First-principles data

Calculations on an O atom (bonded to 3 In and 1 Zn; 2.81 Å from the defect) at an O vacancy (charge +2; the missing O was bonded to 2 In, 1 Ga and 1 Zn; nearest metals In at 2.1 Å, Ga at 2.2 Å, In at 2.3 Å, Zn at 2.6 Å and In at 3.2 Å) in In-Ga-Zn oxide (amorphous, 2:3:1 metal atomic ratio) with HSE06 on r2SCAN geometries (remark: such values missed their lab check; a learned potential made the glass) yield a quadrupole coupling C_Q of ¹⁷O of 3.96 MHz.
Calculations on an O atom (bonded to 2 In, 1 Ga and 1 Zn at 1.88 to 2.61 Å) in In-Ga-Zn oxide (amorphous, 1:1:2 metal atomic ratio) (no defects, quench #8) with r2SCAN with semicore states (remark: such values missed their lab check; a learned potential made the glass) yield a quadrupole coupling C_Q of ¹⁷O of 3.08 MHz.
Calculations on an O atom (bonded to 4 In; 2.95 Å from the defect) at an O vacancy (charge 0; the missing O was bonded to 3 In; nearest metals In at 1.8 Å, In at 1.9 Å, In at 2.2 Å, Zn at 3.4 Å and Zn at 3.5 Å) in In-Zn-O in the amorphous phase (In:Zn at. ratio 5:1) with HSE06 on r2SCAN geometries (remark: such values missed their lab check; a learned potential made the glass; it may ionize in a larger cell; includes a lasting rearrangement of the glass) yield a quadrupole coupling C_Q of ¹⁷O of -2.91 MHz.
With HSE06 on r2SCAN geometries, we obtain for an O atom (bonded to 2 In and 1 Ga; 3.77 Å from the defect) at interstitial H (charge -1; as a hydroxyl; nearest metals In at 2.5 Å, In at 2.5 Å, In at 2.5 Å, Ga at 2.9 Å and Ga at 3.1 Å) in In-Ga-O in the amorphous phase (In:Ga at. ratio 1:2) (remark: such values missed their lab check; a learned potential made the glass; metals trap two of the electrons, and in HSE06 such forms are almost never as stable as charge +1; includes a lasting rearrangement of the glass) a quadrupole coupling C_Q of ¹⁷O of 5.23 MHz.
Calculations on an O atom (bonded to 2 Ga and 1 Zn; 2.63 Å from the defect) at an O vacancy holding one H (charge -1; as H on metal; the missing O was bonded to 3 Ga; nearest metals Ga at 1.5 Å, Ga at 1.7 Å, Ga at 2.1 Å, Zn at 3.6 Å and Ga at 3.6 Å) in Ga-Zn-O in the amorphous phase (Ga:Zn at. ratio 2:1) with HSE06 on r2SCAN geometries (remark: such values missed their lab check; a learned potential made the glass; metals trap two of the electrons) yield a quadrupole coupling C_Q of ¹⁷O of 6.69 MHz.
Calculations on an O atom (bonded to 2 In, 1 Ga and 1 Zn at 1.91 to 2.32 Å) in In-Ga-Zn oxide (amorphous, 3:2:1 metal atomic ratio) (no defects, quench #6) with r2SCAN with semicore states (remark: such values missed their lab check; a learned potential made the glass; the sign means little, as η is near 1) yield a quadrupole coupling C_Q of ¹⁷O of 2.51 MHz.
Calculations on an O atom (bonded to 4 Zn; 3.06 Å from the defect) at an O vacancy holding two H (charge +2; as one H on metal and a hydroxyl; the missing O was bonded to 1 Ga and 3 Zn; nearest metals Zn at 1.9 Å, Zn at 2.0 Å, Zn at 2.3 Å, Ga at 3.1 Å and Zn at 3.4 Å) in In-Ga-Zn oxide (amorphous, 2:1:3 metal atomic ratio) with LAK on r2SCAN geometries (remark: such values missed their lab check; a learned potential made the glass) yield a quadrupole coupling C_Q of ¹⁷O of -2.40 MHz.
Calculations on an O atom (bonded to 2 Ga and 1 Zn at 1.89 to 2.03 Å) in In-Ga-Zn oxide (amorphous, 5:1:3 metal atomic ratio) (no defects, quench #5) with LAK on r2SCAN geometries (remark: such values missed their lab check; a learned potential made the glass) yield a quadrupole coupling C_Q of ¹⁷O of 3.21 MHz.